Calculated properties

HSE06 gives a neutral Ga interstitial in Sc5Ga2Si [Fmmm] (32-atom cell) a density of states within about 0.4 eV of the Fermi energy of 0.603 states/eV per atom.